First-principles data

1. orthorhombic Si₅Y₆ in Ibam: r2SCAN average interband ε₂ between 800 and 2500 nm 23
2. tetragonal TiVW₆ in P4/mmm: r2SCAN average interband ε₂ between 800 and 2500 nm 33
3. NbRh2Pd in P4/mmm: r2SCAN average interband ε₂ between 800 and 2500 nm 36
4. tetragonal CCeSi₂W₂ in P4/mmm: r2SCAN average interband ε₂ between 800 and 2500 nm 39
5. orthorhombic FeSiU in Pnma: r2SCAN average interband ε₂ between 800 and 2500 nm 42
6. RhZn2In in I4/mmm: r2SCAN average interband ε₂ between 800 and 2500 nm 20
7. Pd6Au5Sn in Immm: r2SCAN average interband ε₂ between 800 and 2500 nm 29
8. rhombohedral AsPt₆SiSr₂ in R3̄m: r2SCAN average interband ε₂ between 800 and 2500 nm 27